When CaNi2Ge in Pmmn is calculated with DFT-r2SCAN, the Ni 3d orbital occupancy per atom is 9.0, the Ni 3d-band center vs. EF (occupied states) is -1.99 eV, the Ge 4s orbital occupancy per atom is 1.5, the Ge 4s-band center vs. EF (occupied states) is -9.59 eV, the Ge 4p orbital occupancy per atom is 3.6 and the Ge 4p-band center vs. EF (occupied states) is -3.66 eV.
We ran DFT-r2SCAN on Hf5Co2Pt in I4/mcm and found that its Hf 5d orbital occupancy per atom is 3.1, its Hf 5d-band center vs. EF (occupied states) is -2.28 eV, its Co 3d orbital occupancy per atom is 7.9, its Co 3d-band center vs. EF (occupied states) is -2.05 eV, its Pt 5d orbital occupancy per atom is 8.7 and its Pt 5d-band center vs. EF (occupied states) is -4.46 eV.
We ran r²SCAN+rVV10 on Na3YU2Se6 in C2/m and found that its Y 4d orbital occupancy per atom is 1.8, its U 6d orbital occupancy per atom is 2.0, its U 5f orbital occupancy per atom is 3.2, its normalized first moment of the occupied U 5f projected density of states about the VBM is -0.34 eV, its Se 4p orbital occupancy per atom is 4.7 and its normalized first moment of the occupied Se 4p projected density of states about the VBM is -3.47 eV.
We ran r²SCAN+U on Mn2SnF6 in C2/m and found that its F 2p orbital occupancy per atom is 5.7 and its normalized first moment of the occupied F 2p projected density of states about the VBM is -4.53 eV.
When Ca2Cu4GeP3 in P-4m2 is calculated with DFT-r2SCAN, the P 3p orbital occupancy per atom is 4.3 and the P 3p-band center vs. EF (occupied states) is -3.74 eV.
We ran DFT-r2SCAN on Mn7Al12 in P-1 and found that its Mn 3d orbital occupancy per atom is 5.9, its Mn 3d-band center vs. EF (occupied states) is -2.17 eV, its Al 3p orbital occupancy per atom is 2.3 and its Al 3p-band center vs. EF (occupied states) is -3.74 eV.
We ran r²SCAN+rVV10 on NiPtTe2 in P3m1 and found that its Ni 3d orbital occupancy per atom is 8.9, its Ni 3d-band center vs. EF (occupied states) is -2.03 eV, its Pt 5d orbital occupancy per atom is 8.9, its Pt 5d-band center vs. EF (occupied states) is -3.62 eV, its Te 5s orbital occupancy per atom is 1.9 and its Te 5s-band center vs. EF (occupied states) is -11.85 eV.
When vanadium trioxide in P2_1/c is calculated with r²SCAN+U, the V 3d orbital occupancy per atom is 3.1, the normalized first moment of the occupied V 3d projected density of states about the VBM is -2.62 eV, the O 2p orbital occupancy per atom is 5.0 and the normalized first moment of the occupied O 2p projected density of states about the VBM is -4.77 eV.
When Zr2V3Ru in R-3m is calculated with DFT-r2SCAN, the Zr 4d orbital occupancy per atom is 3.1, the Zr 4d-band center vs. EF (occupied states) is -1.48 eV, the V 3d orbital occupancy per atom is 3.9, the V 3d-band center vs. EF (occupied states) is -1.31 eV, the Ru 4d orbital occupancy per atom is 7.3 and the Ru 4d-band center vs. EF (occupied states) is -2.79 eV.
We ran DFT-r2SCAN on Rh3PtZn4 in R-3m and found that its Rh 4d orbital occupancy per atom is 8.7, its Rh 4d-band center vs. EF (occupied states) is -1.97 eV, its Pt 5d orbital occupancy per atom is 9.3, its Pt 5d-band center vs. EF (occupied states) is -3.22 eV, its Zn 3d orbital occupancy per atom is 10 and its Zn 3d-band center vs. EF (occupied states) is -6.84 eV.
When Ba2Au3Sn4Bi in P-4m2 is calculated with DFT-r2SCAN, the Ba 5p orbital occupancy per atom is 6.0, the Ba 5p-band center vs. EF (occupied states) is -14.14 eV, the Au 5d orbital occupancy per atom is 9.7, the Au 5d-band center vs. EF (occupied states) is -4.82 eV, the Sn 5s orbital occupancy per atom is 1.7 and the Sn 5s-band center vs. EF (occupied states) is -7.26 eV.
When Tl2CuAsO4 in P2_1/c is calculated with DFT-r2SCAN, the As 4s orbital occupancy per atom is 0.6, the normalized first moment of the occupied As 4s projected density of states about the VBM is -10.00 eV, the As 4p orbital occupancy per atom is 1.2, the normalized first moment of the occupied As 4p projected density of states about the VBM is -6.48 eV, the O 2p orbital occupancy per atom is 5.0 and the normalized first moment of the occupied O 2p projected density of states about the VBM is -4.36 eV.
When Mg2ZnBi2 in Ibam is calculated with r²SCAN+rVV10, the Zn 3d orbital occupancy per atom is 10, the Zn 3d-band center vs. EF (occupied states) is -7.87 eV, the Bi 6s orbital occupancy per atom is 1.9, the Bi 6s-band center vs. EF (occupied states) is -11.08 eV, the Bi 6p orbital occupancy per atom is 4.5 and the Bi 6p-band center vs. EF (occupied states) is -2.64 eV.
We ran DFT-r2SCAN on Y3Ir4Sn4 in Immm and found that its Sn 5p orbital occupancy per atom is 2.8 and its Sn 5p-band center vs. EF (occupied states) is -3.42 eV.
When La8Ru3Rh in Cm is calculated with DFT-r2SCAN, the Rh 4d orbital occupancy per atom is 8.3 and the Rh 4d-band center vs. EF (occupied states) is -2.85 eV.
When Cs2KNa2ReO6 in C2/m is calculated with DFT-r2SCAN, the O 2p orbital occupancy per atom is 5.0 and the normalized first moment of the occupied O 2p projected density of states about the VBM is -1.69 eV.
We ran r²SCAN+U+rVV10 on Rb2MnCl6 in Fm-3m and found that its Rb 4p orbital occupancy per atom is 6.0, its normalized first moment of the occupied Rb 4p projected density of states about the VBM is -8.43 eV, its Mn 3d orbital occupancy per atom is 5.0, its normalized first moment of the occupied Mn 3d projected density of states about the VBM is -3.85 eV, its Cl 3p orbital occupancy per atom is 5.5 and its normalized first moment of the occupied Cl 3p projected density of states about the VBM is -1.56 eV.
We ran DFT-r2SCAN on EuOsO4 in P-1 and found that its O 2p orbital occupancy per atom is 4.8 and its O 2p-band center vs. EF (occupied states) is -4.05 eV.
We ran r²SCAN+U on Ba2LaTi3O9 in Cmmm and found that its Ti 3d orbital occupancy per atom is 2.0, its Ti 3d-band center vs. EF (occupied states) is -5.44 eV, its O 2p orbital occupancy per atom is 5.0 and its O 2p-band center vs. EF (occupied states) is -5.12 eV.
We ran DFT-r2SCAN on UOs4B4 in I4_1/acd and found that its U 6d orbital occupancy per atom is 2.8, its U 6d-band center vs. EF (occupied states) is -4.19 eV, its U 5f orbital occupancy per atom is 2.9, its U 5f-band center vs. EF (occupied states) is -1.28 eV, its Os 5d orbital occupancy per atom is 6.8 and its Os 5d-band center vs. EF (occupied states) is -3.84 eV.
We ran r²SCAN+rVV10 on KNI in P2_1/c and found that its K 3p orbital occupancy per atom is 6.0, its normalized first moment of the occupied K 3p projected density of states about the VBM is -12.31 eV, its N 2p orbital occupancy per atom is 3.0, its normalized first moment of the occupied N 2p projected density of states about the VBM is -6.27 eV, its I 5p orbital occupancy per atom is 5.7 and its normalized first moment of the occupied I 5p projected density of states about the VBM is -0.44 eV.
When Ca2Zn in I4/mmm is calculated with DFT-r2SCAN, the Zn 3d orbital occupancy per atom is 10 and the Zn 3d-band center vs. EF (occupied states) is -7.15 eV.
We ran DFT-r2SCAN on Ca6In5Ge in Cmmm and found that its Ge 4p orbital occupancy per atom is 3.8 and its Ge 4p-band center vs. EF (occupied states) is -1.69 eV.
When TaCoIrZn in F-43m is calculated with DFT-r2SCAN, the Ta 5d orbital occupancy per atom is 4.1, the Ta 5d-band center vs. EF (occupied states) is -3.40 eV, the Co 3d orbital occupancy per atom is 7.8, the Co 3d-band center vs. EF (occupied states) is -2.42 eV, the Ir 5d orbital occupancy per atom is 8.1 and the Ir 5d-band center vs. EF (occupied states) is -3.62 eV.
When W3NiP4 in Pm is calculated with DFT-r2SCAN, the W 5d orbital occupancy per atom is 5.2, the W 5d-band center vs. EF (occupied states) is -3.46 eV, the Ni 3d orbital occupancy per atom is 8.8, the Ni 3d-band center vs. EF (occupied states) is -2.44 eV, the P 3p orbital occupancy per atom is 3.5 and the P 3p-band center vs. EF (occupied states) is -4.94 eV.
We ran DFT-r2SCAN on Rb2Sr2TeO6 in C2/m and found that its O 2p orbital occupancy per atom is 5.2 and its normalized first moment of the occupied O 2p projected density of states about the VBM is -1.50 eV.
When Na4Np3TaN8 in R-3m is calculated with DFT-r2SCAN, the Np 6d orbital occupancy per atom is 1.8, the Np 6d-band center vs. EF (occupied states) is -3.99 eV, the Np 5f orbital occupancy per atom is 3.8, the Np 5f-band center vs. EF (occupied states) is -1.76 eV, the Ta 5d orbital occupancy per atom is 2.6 and the Ta 5d-band center vs. EF (occupied states) is -4.17 eV.
When Zr2Fe21B6 in Fm-3m is calculated with DFT-r2SCAN, the Zr 4d orbital occupancy per atom is 3.2, the Zr 4d-band center vs. EF (occupied states) is -2.63 eV, the Fe 3d orbital occupancy per atom is 6.7, the Fe 3d-band center vs. EF (occupied states) is -2.82 eV, the B 2p orbital occupancy per atom is 3.0 and the B 2p-band center vs. EF (occupied states) is -4.29 eV.
We ran r²SCAN+rVV10 on GaTeSe2 in P1 and found that its Ga 4s orbital occupancy per atom is 1.1, its normalized first moment of the occupied Ga 4s projected density of states about the VBM is -7.45 eV, its Ga 4p orbital occupancy per atom is 1.8, its Te 5s orbital occupancy per atom is 1.9, its normalized first moment of the occupied Te 5s projected density of states about the VBM is -11.20 eV and its Te 5p orbital occupancy per atom is 3.8.
When C16H13IN2O in P-1 is calculated with r²SCAN+rVV10, the C 2p orbital occupancy per atom is 2.7, the normalized first moment of the occupied C 2p projected density of states about the VBM is -4.91 eV, the H 1s orbital occupancy per atom is 0.7, the normalized first moment of the occupied H 1s projected density of states about the VBM is -5.78 eV, the O 2p orbital occupancy per atom is 4.7 and the normalized first moment of the occupied O 2p projected density of states about the VBM is -3.89 eV.
We ran DFT-r2SCAN on MgNi6Al3 in P2_1/m and found that its Ni 3d orbital occupancy per atom is 9.0, its Ni 3d-band center vs. EF (occupied states) is -2.09 eV, its Al 3p orbital occupancy per atom is 2.5 and its Al 3p-band center vs. EF (occupied states) is -4.42 eV.
We ran DFT-r2SCAN on SrYPd4In2 in P-6m2 and found that its Y 4d orbital occupancy per atom is 1.9, its Y 4d-band center vs. EF (occupied states) is -2.64 eV, its Pd 4d orbital occupancy per atom is 9.4, its Pd 4d-band center vs. EF (occupied states) is -3.04 eV, its In 5s orbital occupancy per atom is 1.3 and its In 5s-band center vs. EF (occupied states) is -5.91 eV.